Calculated properties

We ran r2SCAN with spin–orbit coupling on Cu<sub>2</sub>YSi<sub>2</sub> in I4/mmm, tetragonal (remark: not checked against measurements) and found that its electron-phonon interaction constant lambda is 0.225, its λ<sub>tr</sub> along the a axis is 0.240, its transport electron-phonon coupling constant λ<sub>tr</sub> along c is 0.231 and its Allen-Dynes logarithmic average phonon frequency is 22.3 meV. When CuAl2-type In<sub>2</sub>Ag is calculated with DFT-PBEsol (remark: not checked against measurements), the electron-phonon interaction constant lambda is 0.602, the λ<sub>tr</sub> along the a axis is 0.546, the transport electron-phonon coupling constant λ<sub>tr</sub> along c is 0.567 and the Allen-Dynes logarithmic average phonon frequency is 7.96 meV.